{"formula": "ε-Ag3Sn", "sg": "Pmmn", "case": "(100) surface, 7.3 Å film", "xc": "r2SCAN+rVV10", "density of electronic states g(E) within roughly 0.2 eV on either side of the Fermi level [states/eV per atom]": 0.303}